β-phase Si3N4(0001) covered by 6.0 OH and 6.0 NH per nm², reaction O-H* + Ru(tmm)(CO)3 → O-Ru(CO)3(tmm·H)* (Ru(tmm)(CO)3 = tricarbonyl(trimethylenemethane)ruthenium) at a full inhibitor layer of (dimethylamino)trimethylsilane (bound by SiMe3(NMe2) + H* → SiC3H9* + C2H7N; 2.0 per nm²), 1.50 nm² slab cell, gas phase at 10 Pa by transition-state theory on ωB97M-V//r2SCAN+rVV10 (remark: not checked against measurements; no saddle was found; the product can fall back, so it assumes a further step that takes 1 s; the products lie above the transition state; the slab has a lower form; with estimated vibrations) => log10 of the site-normalised net rate (s⁻¹) at 150 °C, parallel reactions not considered -31.4, log10 of the site-normalised net rate (s⁻¹) at 250 °C, parallel reactions not considered -28.1, log10 of the site-normalised net rate (s⁻¹) at 350 °C, parallel reactions not considered -25.9
amorphous SiO2 with 4.1 OH per nm², reaction [CH3O3S]* + Hf(NMe2)4 → NMe2* + [CH3O3S]Hf(NMe2)3 (Hf(NMe2)4 = tetrakis(dimethylamido)hafnium) at a full inhibitor layer of methanesulfonic acid (bound by MeSO3H + OH* → CH3SO3* + H2O; 3.4 per nm²), less one molecule per cell,, 1.45 nm² cell, gas at 10 Pa by transition-state theory on optB88-vdW//r2SCAN+rVV10 (remark: not checked against measurements; a higher saddle may lie on the way; an unconfirmed saddle; one patch of a glass that a learned potential made; the separated products may be too high; the slab has a lower form; with estimated vibrations) => log10 of the site-normalised net rate (s⁻¹) at 150 °C, parallel reactions not considered 2.8, log10 of the site-normalised net rate (s⁻¹) at 250 °C, parallel reactions not considered 1.4, log10 of the site-normalised net rate (s⁻¹) at 350 °C, parallel reactions not considered 0.5